Computed values

According to r²SCAN ΔSCF on r²SCAN+rVV10 geometries, a surface O atom (bonded to H and Zn; accepting an H bond from O; 0.6 Å above the adsorbate-free surface's top heavy atom) beside intact adsorbed acetic acid on hydroxylated wz-ZnO(0001) (5.6 μ-OH nm⁻²) (adsorbed at an areal density of 0.92/nm²) (remark: the slab has an unscreened polarization field; at best metastable, as a reacted form is lower; a bond of the surface opens) has a final-state contribution to the O 1s core-level shift relative to the substrate peak of 1.37 eV.